DFT results

formula & symmetry & system & functional & result \\
\hline
AuPS2 & Pm & - & vdW-DF3-opt2 & conduction-band effective mass 0.36 m₀ \\
BiInSb$_2$Te$_6$ & Imm2, no. 44 & +1.2% shear strain between [001] and [010] & r2SCAN & density of states within about 0.2 eV of the Fermi energy 0.440 states/eV per atom; total energy per atom referenced to zero strain 0.002 meV atom⁻¹; shearing stress 0.020 GPa \\
Hf$_2$Ir$_2$Co$_2$GaAl & P$\bar{4}$m2, no. 115 & -2.4% biaxial strain in the (001) plane & PBEsol & cell volume per atom 14.5 Å³/atom \\
In$_2$GaBN$_4$ & I$\bar{4}$2m, no. 121 & - & HSE06 & cell volume per atom 11.5 Å³/atom \\